Formula, Symmetry, Theory, Result, measured
monoclinic SrCuScS3, "P2_1/m, monoclinic", r²SCAN, electron density-of-states effective mass 1.1 m_0; effective conduction band density of states (300 K) 2.8e+19 per cm³; ΔE to next CB 0.45 eV; hole effective mass 1.3 m_0; hole density-of-states effective mass 2.8 m_0; effective valence band density of states (300 K) 1.2e+20 per cm³, -
B4 MgS, -, r²SCAN, enthalpy of formation -1.65 eV/atom, MgS (Fm-3m): formation enthalpy = -1.793 eV/atom (298.15 K)
MgPtAu2, I-4m2, r²SCAN, absorption cross section per unit volume of a small sphere in water from 400 to 700 nm 20 μm²/μm³; absorption cross section per unit volume of a small sphere in water from 700 to 1350 nm 4.5 μm²/μm³, -
CaPd4Si3, P4/mmm, r²SCAN, free-carrier plasma energy without interband screening 4.90 eV; lowest unscreened intraband plasma energy over electric-field directions 3.77 eV; lowest plasmon energy 13.46 eV; plasmonic FOM (−Re ε/Im ε) at 633 nm 0.84; fraction of incident sunlight absorbed by an opaque specimen 33 %; visible light transmittance of a 10 nm film 36 %, -